Computed values

trigonal La3CO2 (P-3m1, No. 164) by DFT (r2SCAN) -> volume-normalized absorption cross section of a small nanosphere in water (400–700 nm) 14 μm²/μm³, volume-normalized absorption cross section of a small nanosphere in water (700–1350 nm) 21 μm²/μm³
cubic CrPTe (P2_13, No. 198) by DFT (r2SCAN) -> E_VBM − E_VBM(opposite spin) 0.26 eV, opposite-spin conduction band edge above the CBM 0.30 eV
monoclinic Ca-Zn-Ga compound Ca2Zn2Ga3 (C2/m, No. 12) by DFT (r2SCAN) -> reflectance at 450 nm 60 %, reflectance at 550 nm 62 %, reflectance at 633 nm 61 %, reflectance at 650 nm 61 %
orthorhombic Ca3AsN by DFT (r2SCAN) -> bulk modulus 65.3 GPa
Sn4TeSe3 (Pm) by r²SCAN+rVV10 -> Fermi-level density of states g(EF) in the presence of SOC 0.005 per eV per atom
hexagonal Sc-Cu-Zn compound Sc2Cu3Zn (P6_3/mmc, No. 194) by DFT (r2SCAN) -> product of resistivity and electron mean free path along the least favourable axis 12.2 ×10⁻¹⁶ Ω m²
tetragonal thallium silver manganese chloride (Tl2AgMnCl6) (I4/m, No. 87) by r²SCAN+U+rVV10 -> N_6s(EF) of Tl in states/(eV·Tl atom) 0.00, N_6p(EF) of Tl in states/(eV·Tl atom) 0.001, N_4d(EF) of Ag in states/(eV·Ag atom) 0.25, N_3d(EF) of Mn in states/(eV·Mn atom) 0.20, N_3p(EF) of Cl in states/(eV·Cl atom) 0.11
orthorhombic Ag2PSe3 (silver hexaselenohypodiphosphate) (P2_12_12_1, No. 19) by DFT (r2SCAN) -> Bader volume averaged over Ag sites 20.5 Å^3, Bader volume averaged over P sites 15.2 Å^3, Bader volume averaged over Se sites 27.5 Å^3
orthorhombic bismuth scandium selenide (BiSc5Se4) (Immm, No. 71) by DFT (r2SCAN) -> K0 81 GPa
orthorhombic yttrium nickel germanide (YNiGe2) (Cmcm, No. 63) by DFT (r2SCAN) -> volume-normalized absorption cross section of a small nanosphere in water (400–700 nm) 16 μm²/μm³, volume-normalized absorption cross section of a small nanosphere in water (700–1350 nm) 6.8 μm²/μm³
orthorhombic Y-Ru compound Y3Ru (Cmcm, No. 63) by DFT (r2SCAN) -> K0 54 GPa
Pt2Zn4GaAl (P-6m2) by DFT (r2SCAN) -> reflectance dip wavelength 690 nm, R_min at the reflectivity dip 46 %
tetragonal Mg-Hf-Au compound MgHf2Au2 (P4/mbm, No. 127) by DFT (r2SCAN) -> number of 5d electrons per hafnium atom in filled states 3.2, centre of gravity of the occupied Hf 5d states with respect to the Fermi energy -2.51 eV, number of 5d electrons per gold atom in filled states 9.4, centre of gravity of the occupied Au 5d states with respect to the Fermi energy -5.82 eV
tetragonal Ca-Ta-Ir compound CaTa2Ir2 (I4/mmm, No. 139) by DFT (r2SCAN) -> density of states at the Fermi level 0.54 per eV per atom
rhombohedral thallium neptunium zirconium sulfide (Tl3Np3ZrS8) (R-3m, No. 166) by r²SCAN+rVV10 -> me* 0.53 m_0
RbH2Cl8 (C2/m) by r²SCAN+rVV10 -> mean atomic volume 26 Å³/atom